Task: estimate the LDA on r²SCAN+rVV10 geometries result for the short-circuited Ru(0001)/Pca2_1-Hf₀.₅Zr₀.₅O₂(111)/Ru(0001) heterostructure (6 cation planes thick, ordered alloy, hcp Ru strained to fit the film, abrupt single-domain model, polarization counted from cubic fluorite, with W in place of the metal of the electrode's first plane at its top interface, at the bottom electrode) (remark: the same calculation in r2SCAN+rVV10 missed its lab check; includes any change in the interface's bonding).
Answer: change in the electron barrier on polarization switching (pointing away from the electrode minus toward it) -0.26 eV

Q: What does RPBE on r²SCAN+rVV10 geometries give for the RuO₂/o-Hf₀.₅Zr₀.₅O₂/RuO₂ stack in short circuit ((001)-oriented Pca2_1 film, O-terminated (100) electrodes) (8 cation planes thick, ordered alloy, rutile RuO2 strained to fit the film, abrupt single-domain model, polarization counted from cubic fluorite, with 1/2 N added for each outermost cation at its top interface, at the bottom electrode) (remark: the same calculation in r2SCAN+rVV10 missed its lab check; sensitive to spin; includes any change in the interface's bonding)?
A: The change in the electron barrier on polarization switching (pointing away from the electrode minus toward it) is 1.50 eV.